DFT results

We ran r2SCAN on an O atom (bonded to 4 In; to 3 In without the defect; 3.56 Å from the defect) at interstitial H (charge -1; as H on metal; nearest metals In at 1.8 Å, In at 1.8 Å, In at 3.2 Å, In at 3.3 Å and In at 3.5 Å) in a-InGaZnO (In:Ga:Zn = 10:1:1) (remark: such values missed their lab check; a learned potential made the glass; usually not the lowest form at this charge; includes a lasting rearrangement of the glass) and found that its quadrupole coupling C_Q of ¹⁷O is -3.73 MHz and its field-gradient asymmetry η is 0.88.

We ran r2SCAN on an O atom (bonded to 2 Ga and 1 Zn; 3.54 Å from the defect) at interstitial H (charge +1; as a hydroxyl; nearest metals Zn at 2.2 Å, Zn at 2.4 Å, In at 2.5 Å, Ga at 2.7 Å and Ga at 2.8 Å) in InGaZnO4 in the amorphous state (remark: such values missed their lab check; a learned potential made the glass; the sign means little, as η is near 1) and found that its quadrupole coupling C_Q of ¹⁷O is 3.83 MHz and its field-gradient asymmetry η is 0.97.

We ran r2SCAN with semicore states on an O atom (bonded to 5 Zn at 1.98 to 2.38 Å) in amorphous In-Zn mixed oxide with a molar In-to-Zn ratio of 1:5 (defect-free, melt-quenched sample 1) (remark: such values missed their lab check; a learned potential made the glass) and found that its quadrupole coupling C_Q of ¹⁷O is -1.96 MHz.

When an O atom (bonded to 3 In and 1 Ga at 1.84 to 2.46 Å) in amorphous In-Ga-Zn oxide (In:Ga:Zn = 4:1:1) (defect-free, quenched sample 2) is calculated with HSE06 on r2SCAN geometries (remark: such values missed their lab check; a learned potential made the glass), the quadrupole coupling C_Q of ¹⁷O is 1.86 MHz.

When an O atom (bonded to 2 In, 1 Ga and 1 Zn; to 2 In and 1 Ga without the defect; 2.40 Å from the defect) at interstitial H (charge -1; as H on metal; nearest metals Ga at 1.8 Å, In at 2.0 Å, Zn at 2.5 Å, In at 3.1 Å and Ga at 3.2 Å) in a-InGaZnO (In:Ga:Zn = 2:1:1) is calculated with LAK on r2SCAN geometries (remark: such values missed their lab check; a learned potential made the glass; usually not the lowest form at this charge), the quadrupole coupling C_Q of ¹⁷O is -2.78 MHz.

We ran LAK on r2SCAN geometries on an O atom (bonded to 1 In, 1 Ga and 2 Zn; to 2 In and 2 Zn without the defect; 2.63 Å from the defect) at interstitial H (charge -1; as a hydroxyl; nearest metals Ga at 2.5 Å, In at 2.5 Å, In at 2.6 Å, In at 2.7 Å and Zn at 2.8 Å) in amorphous In-Ga-Zn oxide (In:Ga:Zn = 1:1:4) (remark: such values missed their lab check; a learned potential made the glass; it may ionize in a larger cell; metals trap two of the electrons, and in HSE06 such forms are almost never as stable as charge +1; includes a lasting rearrangement of the glass) and found that its quadrupole coupling C_Q of ¹⁷O is -1.70 MHz.

We ran r2SCAN on an O atom (bonded to 1 In, 2 Ga and 1 Zn; 3.42 Å from the defect) at an O vacancy (charge 0; the missing O was bonded to 2 In and 1 Ga; nearest metals Ga at 1.6 Å, In at 1.8 Å, In at 1.9 Å, In at 3.1 Å and Ga at 3.3 Å) in a-InGaZnO (In:Ga:Zn = 4:2:3) (remark: such values missed their lab check; a learned potential made the glass) and found that its quadrupole coupling C_Q of ¹⁷O is 2.12 MHz and its field-gradient asymmetry η is 0.75.

When an O atom (bonded to 3 Ga; 2.73 Å from the defect) at an O vacancy (charge 0; the missing O was bonded to 3 Ga; nearest metals Ga at 1.6 Å, Ga at 1.6 Å, Ga at 2.3 Å, Ga at 3.3 Å and Ga at 3.7 Å) in amorphous Ga-Zn oxide (Ga:Zn = 5:1) is calculated with LAK on r2SCAN geometries (remark: such values missed their lab check; a learned potential made the glass), the quadrupole coupling C_Q of ¹⁷O is 5.41 MHz.